Calculated properties

1. SrNbNiAs2 (I-4m2): r2SCAN meta-GGA per-atom electron population of the occupied Nb(4d) states 4.5, occupied Nb 4d band centre relative to E_F -2.96 eV, per-atom electron population of the occupied Ni(3d) states 8.9, occupied Ni 3d band centre relative to E_F -1.91 eV, per-atom electron population of the occupied As(4s) states 1.6, occupied As 4s band centre relative to E_F -11.75 eV
2. NaInP2O7 (P2_1/c): r2SCAN meta-GGA per-atom electron population of the occupied In(5s) states 0.5, band center ε_5s − E_VBM of occupied In states -6.34 eV, per-atom electron population of the occupied In(5p) states 0.7, band center ε_5p − E_VBM of occupied In states -4.65 eV, per-atom electron population of the occupied P(3p) states 1.1, band center ε_3p − E_VBM of occupied P states -5.06 eV
3. CaAu6Si2 (P4/mmm): r2SCAN meta-GGA per-atom electron population of the occupied Au(5d) states 9.7, occupied Au 5d band centre relative to E_F -4.82 eV, per-atom electron population of the occupied Si(3p) states 3.3, occupied Si 3p band centre relative to E_F -4.20 eV
4. Hf4NiRh (I422): r2SCAN meta-GGA per-atom electron population of the occupied Hf(5d) states 3.0, occupied Hf 5d band centre relative to E_F -1.79 eV, per-atom electron population of the occupied Ni(3d) states 8.8, occupied Ni 3d band centre relative to E_F -2.27 eV, per-atom electron population of the occupied Rh(4d) states 8.3, occupied Rh 4d band centre relative to E_F -3.38 eV
5. Fr2PuO3 (Cmc2_1): r2SCAN+U per-atom electron population of the occupied Pu(6d) states 1.7, band center ε_6d − E_VBM of occupied Pu states -2.73 eV, per-atom electron population of the occupied Pu(5f) states 4.7, band center ε_5f − E_VBM of occupied Pu states -1.33 eV, per-atom electron population of the occupied O(2p) states 4.9, band center ε_2p − E_VBM of occupied O states -2.06 eV
6. ScHfPd2 (Fm-3m): r2SCAN meta-GGA per-atom electron population of the occupied Sc(3d) states 1.7, occupied Sc 3d band centre relative to E_F -2.57 eV, per-atom electron population of the occupied Hf(5d) states 2.9, occupied Hf 5d band centre relative to E_F -2.71 eV, per-atom electron population of the occupied Pd(4d) states 9.2, occupied Pd 4d band centre relative to E_F -3.94 eV
7. C18H15NO4 (P-1): r2SCAN+rVV10 per-atom electron population of the occupied C(2p) states 2.7, band center ε_2p − E_VBM of occupied C states -5.34 eV, per-atom electron population of the occupied H(1s) states 0.7, band center ε_1s − E_VBM of occupied H states -6.08 eV, per-atom electron population of the occupied O(2p) states 4.3, band center ε_2p − E_VBM of occupied O states -4.35 eV
8. Yb4Ni6Al23 (C2/m): r2SCAN meta-GGA per-atom electron population of the occupied Yb(5d) states 2.4, occupied Yb 5d band centre relative to E_F -3.05 eV, per-atom electron population of the occupied Yb(4f) states 13.7, occupied Yb 4f band centre relative to E_F -0.38 eV, per-atom electron population of the occupied Ni(3d) states 8.9, occupied Ni 3d band centre relative to E_F -2.64 eV
9. HfZrCu2 (P4/mmm): r2SCAN meta-GGA per-atom electron population of the occupied Hf(5d) states 3.3, occupied Hf 5d band centre relative to E_F -2.36 eV, per-atom electron population of the occupied Zr(4d) states 3.2, occupied Zr 4d band centre relative to E_F -1.84 eV, per-atom electron population of the occupied Cu(3d) states 9.6, occupied Cu 3d band centre relative to E_F -3.45 eV
10. C12H18N4Se2 (C2/c): r2SCAN+rVV10 per-atom electron population of the occupied Se(4p) states 4.5, band center ε_4p − E_VBM of occupied Se states -1.51 eV
11. Rb2(O2)Br2 (P-3m1): r2SCAN+rVV10 per-atom electron population of the occupied Rb(4p) states 6.0, band center ε_4p − E_VBM of occupied Rb states -8.88 eV, per-atom electron population of the occupied Br(4p) states 5.8, band center ε_4p − E_VBM of occupied Br states -0.34 eV, per-atom electron population of the occupied O(2p) states 3.8, band center ε_2p − E_VBM of occupied O states -5.60 eV
12. Pt2GeSi (P21/m): r2SCAN meta-GGA per-atom electron population of the occupied Si(3p) states 2.7, occupied Si 3p band centre relative to E_F -5.25 eV